First-principles data

crystal & case & method & remark & impurity segregation energy with respect to the substitutional position in bulk Mo (negative = attractive) [eV] \\
\hline
Fe solute atom in the [001]-tilt Σ5 (210) symmetric grain boundary of bcc Mo & substituted for Mo where the boundary is most open, one solute atom per 0.89 nm² of grain boundary & r2SCAN & this method missed its lab check & 0.04 \\